Calculated properties

Task: estimate the DFT-r2SCAN result for the (110) facet of KFeS₂ (C2/c).
Answer: surface formation energy 0.18 J/m^2

Task: estimate the DFT-r2SCAN result for the (112) surface of Y2CrZrO6 (P21/c).
Answer: surface formation energy 1.07 J/m^2

Q: What does r2SCAN+rVV10 give for the (011) facet of Rb₃SbTe₄ (Pnma)?
A: The surface formation energy is 0.24 J/m^2.

Q: What does r2SCAN+rVV10 give for the (11-2) facet of RbCdInBi₂ (P2₁/m)?
A: The surface formation energy is 0.36 J/m^2.

In the lab, MgAl2O4 (spinel, Fd-3m) shows a mean surface energy of 1.8 J/m² (surface enthalpy, average over faces, derived indirectly, oxide melt solution calorimetry).
Task: estimate the DFT-r2SCAN result for the (101) facet of MgAl₂O₄ (I-42d).
Answer: surface formation energy 1.75 J/m^2

Task: estimate the DFT-r2SCAN result for the (203) facet of PbBiOF₃ (P4/nmm).
Answer: surface formation energy 0.33 J/m^2

Q: What does DFT-r2SCAN give for the (0001) facet of Fe₅Si₃ (P6₃/mcm)?
A: The surface formation energy is 1.84 J/m^2.

Q: What does DFT-r2SCAN give for the (0001) facet of kagome FeGe?
A: The surface formation energy is 1.13 J/m^2.